First-principles data

Al on Hf's site next to Si on Hf's site in HfO2 (Pca21) (charge 0, spin 1/2, about C1 symmetry, nucleus: Hf with 7 O at 2.05 to 2.41 Å, 2.41 Å from the atom with the most spin) was studied in HSE06 hybrid DFT (remark: a lower, rearranged state exists; the electron may be partly the host's own; the isotropic part lacks core polarization), where its ¹⁷⁷Hf principal hyperfine coupling constant (smallest in magnitude) equals -8.83 MHz, its intermediate-magnitude principal value of the ¹⁷⁷Hf hyperfine tensor equals -9.07 MHz and its ¹⁷⁷Hf A-tensor eigenvalue of largest magnitude equals -10.4 MHz.
Within HSE06 hybrid DFT, a nitrogen-for-oxygen substitution neighboring an aluminum-for-hafnium substitution in ordered Hf0.5Zr0.5O2 (Pc) (polar orthorhombic phase, Hf and Zr in alternate (001) planes, charge -1, spin 1/2, on the O site with 2 Hf and 1 Zr at a mean 2.11 Å, about C1 symmetry, nucleus: Hf with 6 O at 2.02 to 2.32 Å and 1 N at 2.23 Å, 2.23 Å from the atom with the most spin) (remark: this charge is never the stable one; the isotropic part lacks core polarization) is found to have a ¹⁷⁷Hf principal hyperfine coupling constant (smallest in magnitude) of -19.1 MHz, an intermediate-magnitude principal value of the ¹⁷⁷Hf hyperfine tensor of -20.2 MHz and a ¹⁷⁷Hf A-tensor eigenvalue of largest magnitude of -21.8 MHz.
A hafnium-for-germanium substitution neighboring a hafnium-for-germanium substitution in quartz-type GeO2 (charge +1, spin 1/2, about C1 symmetry, nucleus: Hf with 4 O at 1.91 to 2.09 Å, part of the defect, 2.09 Å from the atom with the most spin) was studied in HSE06 hybrid DFT (remark: a lower, rearranged state exists; the isotropic part lacks core polarization), where its ¹⁷⁷Hf principal hyperfine coupling constant (smallest in magnitude) equals -16.9 MHz, its intermediate-magnitude principal value of the ¹⁷⁷Hf hyperfine tensor equals -27.9 MHz and its ¹⁷⁷Hf A-tensor eigenvalue of largest magnitude equals -29.6 MHz.
A substitutional hafnium impurity in C (Fd-3m) (charge -1, spin 1/2, about D2d symmetry, nucleus: Hf with 12 C at 1.92 to 2.60 Å, part of the defect and with the most spin) was studied in HSE06 hybrid DFT (remark: hardly checked against measurements for such a metal; the orbital term is left out, and may be large; the isotropic part lacks core polarization), where its ¹⁷⁷Hf principal hyperfine coupling constant (smallest in magnitude) equals -7.40 MHz, its intermediate-magnitude principal value of the ¹⁷⁷Hf hyperfine tensor equals -7.40 MHz and its ¹⁷⁷Hf A-tensor eigenvalue of largest magnitude equals -34.7 MHz.